With SCAN, we obtain for Cu8SnGe [P422, #89] (remark: doubtful: it includes the strain energy of another functional's geometry) an energy relative to the composition-weighted average of Cu4Ge and Cu4Sn in their P4/nbm forms of 18.79 meV/atom.